Computed values

Pd₂AuGa₂ (P4/mbm) / r²SCAN / D(EF) with spin-orbit interaction 0.30 per eV per atom